Computed values

CrPt3Se8 (chromium platinum selenide) (C2/m) by rev-vdW-DF2 => crystallographic density Dx 8.530 g cm⁻³, mean nearest-neighbor separation 2.518 angstrom, a 10.22 angstrom, lattice parameter b 7.472 angstrom, cell length c 8.239 angstrom, lattice angle β of the conventional cell 128.3 °
Pb7S3Se3Te (R3m) by DFT-r2SCAN => E_form -0.64 eV/atom
Rh5Zn4Al (P4/mmm) by r2SCAN+SOC => D(E) averaged from about 0.2 eV below to about 0.2 eV above EF 0.466 states/eV per atom
PbSe2 (lead selenide) (Fm-3m) by MACE-MPA-0 (machine-learned potential) => V/N 28.3 Å3/atom
C4H4O2 (P21), pressure: 1.5 GPa by HSE06+D3 (remark: doubtful: two programs disagree under rVV10) => hole effective mass mh* harmonically averaged over directions 2.467 m_e
CN3Nb2Zr2 (R-3m) by PET-MAD-S 1.6 (machine-learned potential) (remark: without LO-TO splitting) => ω_max(Γ) 567 cm⁻¹
Ga4Al3Sb4As3 (Imm2) by optB88-vdW (remark: doubtful: it includes the strain energy of another functional's geometry) => E_form -0.24 eV/atom
PuSe2 (P4/nmm) by DFT (LDA) => D(E) averaged from about 0.2 eV below to about 0.2 eV above EF 2.297 states/eV per atom, near-EF spin polarization 92.85 %, maximum local spin moment 4.977 Bohr magnetons
MgTa2S4 (magnesium tantalum sulfide) (Imm2), pressure: 4 GPa by DFT-HSE06 => calculated direct band gap 0.921 eV
Rb2CaMgSb2 (rubidium calcium magnesium antimonide) (I4mm) by DFT-PBEsol => ΔE relative to the P-4m2 configuration 8.837 meV/atom
La4InSbSe2 (P2/m) by HISS => calculated energy gap 0.00 eV
HI (Pnma) by DD-RSH-CAM => calculated energy gap 6.43 eV
O6SrTeZr (P312), pressure: 3 GPa by DFT-HSE06 => calculated direct band gap 4.767 eV, median ħω of optical transitions 11.41 eV
Ni3P4PdTi2Zr (Pm), under biaxial strain of +3% in the (001) plane by TM => D(E) averaged from about 0.4 eV below to about 0.4 eV above EF 0.463 states/eV per atom
In7Te (indium telluride) (Fm-3m), [111] axis strained uniaxially by +1.6% by DFT-HSE06 => ΔE vs. the undeformed cell 0.068 meV/atom, uniaxial tensile stress (negative in compression) 0.294 GPa
Pb4SSe2Te (I-4m2) by PET-MAD-S 1.6 (machine-learned potential) => E_form -0.61 eV/atom
As3Ga5N5Sb3 (Pm) by DFT-PBEsol => crystallographic density Dx 6.293 g cm⁻³, mean nearest-neighbor separation 2.018 angstrom, a 8.337 angstrom, lattice parameter b 3.190 angstrom, cell length c 10.39 angstrom, lattice angle β of the conventional cell 105.7 °
YTaN2O (P4mm) by BEEF-vdW => V/N 14.5 Å3/atom
ZnO (P3m1), +2.4% uniaxial strain along [11-20], other dimensions held by DFT-HSE06 => calculated direct band gap 2.345 eV, median ħω of optical transitions 9.845 eV [experiment: unstrained ZnO (P63mc): band gap 3.37 eV (300 K)]
F8MgO2V2 (C2/m), under biaxial strain of +1% in the (001) plane by r2SCAN+D3(BJ) => V/N 13.9 Å3/atom
Mn6GaGe (manganese gallium germanide) (P4/mmm), under biaxial strain of +2% in the (100) plane by r2SCAN+rVV10 => V/N 13.4 Å3/atom
MgCo6GaC2 (Fm-3m), -1.5% uniaxial strain along [111] by PET-OMat-S (machine-learned potential) => ΔE vs. the undeformed cell 1.732 meV/atom, uniaxial tensile stress (negative in compression) -3.491 GPa
Mg6SiGe3 (Immm) by DFT-PBEsol => D(E) averaged from about 0.4 eV below to about 0.4 eV above EF 0.309 states/eV per atom, ΔE relative to the Amm2 configuration -1.325 meV/atom
cinnabar (HgS) (P3221), +0.75% biaxial strain in the (11-20) plane by r2SCAN+D3(BJ) => ΔE vs. the undeformed cell 0.366 meV/atom, mean in-plane stress σ∥ (positive = tensile) 0.372 GPa